orthorhombic Hf2WN3 (Immm) (pressure: 12 GPa) was studied in DFT-r2SCAN, where its unit-cell edge length a equals 3.088 Å, its lattice parameter b equals 4.403 Å, its cell length c equals 9.413 Å, its ρ_calc equals 15.12 g/cm³, its average nearest-neighbour interatomic distance equals 2.177 Å and its average W-site bond length (6 nearest neighbors) equals 2.229 Å. Within SevenNet-l3i5 (machine-learned potential), L12 Ni3Fe (Pm-3m) (+1.6% biaxial strain in the (110) plane) is found to have a strain energy of 6.320 meV atom⁻¹ and a ⟨σ∥⟩ (tension positive) of 5.655 GPa.